crystal & symmetry & case & theory & remark & result \\
\hline
magnesium hexafluorostannate & Fm-3m, No. 225 & - & MS0 & doubtful & harmonic mean of the directional hole effective masses 2.844 m0 \\
MgSc2SeS2Te & P1, No. 1 & - & PBEsol & - & static εr 9 \\
HfTiPdCu & P4mm, No. 99 & - & LDA & - & N(E) within ~0.2 eV of EF 0.529 states/eV per atom; ⟨vF⟩ 3.831 10⁵ m/s \\
NaAgGa2O4 & R-3m, No. 166 & superlattice, 1/1 stacking & AM05 & - & average electron effective mass 0.28 m0 \\